Simulation summary

clean Si(001)-2×1, band of the bend of SiH bonded to three Si (2 modes per cell) at the reacting site after the step Si2H6(g) → Si2H5* + H* (at the two atoms of one dimer (bare Si and bare Si)), 2.4 nm² cell; r2SCAN+rVV10 (remark: the product may have lower forms); harmonic vibrational frequency of the band's lowest mode: 614 cm⁻¹; position of the band's highest-lying mode in the harmonic approximation: 621 cm⁻¹